Calculated properties

At the DFT (r2SCAN) level, SmAsO4 (I41/a) (-0.8% biaxial strain in the (001) plane) shows an average volume per atom of 12 Å3/atom.

At the rev-vdW-DF2 level, monoclinic ZrMo2O8 (zirconium molybdenum oxide) (C2/m, No. 12) (-1.6% uniaxial strain along [001]) shows a conduction-band effective mass of 1.00 m0.

According to hybrid DFT (HSE06), distorted-rutile NbO2 (I41/a, No. 88) has a computed minimum direct energy gap of 1.604 eV.

According to DFT (r2SCAN), orthorhombic CaYCo2Si (calcium yttrium cobalt silicide) (Imm2, No. 44) (on the lattice of CaYCo2Ga) has a density of electronic states g(E) within roughly 0.2 eV on either side of the Fermi level of 0.879 states/eV per atom, a G_Hill of 31.92 GPa, a Hill-averaged Young's modulus of 83.66 GPa, a νH of 0.311, a polycrystalline longitudinal sound velocity of 4.826 km/s and a shear sound speed (polycrystalline) of 2.530 km/s.